{"formula": "MgZn₅Te₆", "sg": "P3m1, no. 156", "xc": "PBEsol", "energy of formation [eV/atom]": -0.46}
{"formula": "BaPdSiGe₂", "sg": "I4mm, no. 107", "xc": "HSE06", "density of states within about 0.2 eV of the Fermi level [states/eV per atom]": 0.324, "shear modulus (Hill average) [GPa]": 40.84, "Young's modulus (Hill average) [GPa]": 104.8, "elastic constant C11 [GPa]": 123.0, "elastic constant C12 [GPa]": 61.39, "elastic constant C13 [GPa]": 56.70}